Simulation summary

crystal, symmetry, case, theory, remark, zinc-67 hyperfine interaction along the principal axis of weakest coupling [MHz], middle ⁶⁷Zn A-tensor principal value (ordered by magnitude) [MHz], largest-magnitude principal value of the ⁶⁷Zn hyperfine tensor [MHz]
wurtzite AlN, P63mc, "O on N's site next to Zn on Al's site, charge +1, spin 1/2, about Cs symmetry, nucleus: Zn with 3 N at 1.92 to 2.13 Å and 1 O at 2.15 Å, part of the defect, 2.13 Å from the atom with the most spin", HSE06, the isotropic part lacks core polarization, -60.1, -82.7, -93.7